Computed values

In3AlSc2N6 (space group #12) was studied in PET-OMAD-S (machine-learned potential), where its cell volume per atom equals 11.4 A^3/atom. Sc4Ga3PN8 (space group Pm) was studied in PET-OMAD-S (machine-learned potential), where its cell volume per atom equals 12.3 A^3/atom.